Computed values

| formula | space group | system | functional | result |
|---|---|---|---|---|
| ScPt2Ag intermetallic | #139 | lattice fixed to that of ScPt2Zn | r²SCAN | D(E) averaged from about 0.2 eV below to about 0.2 eV above E_F 0.290 states/eV per atom; average band velocity magnitude at E_F 6.791 10⁵ m/s; direction-averaged Drude plasma frequency 5.058 eV; ω_p (basal plane) 4.764 eV; unscreened plasma frequency along c 5.600 eV; direction-averaged resistivity scaling figure of merit (ρ_0λ) 14.64 10⁻¹⁶ Ω m² |
| famatinite-type Cu3AsSe4 | - | uniaxial strain ∥ [001]: +1.6% | PBEsol | D(E) averaged from about 0.2 eV below to about 0.2 eV above E_F 0.341 states/eV per atom; strain energy E_s 0.708 meV/atom; uniaxial stress (+ tensile, − compressive) 0.693 GPa |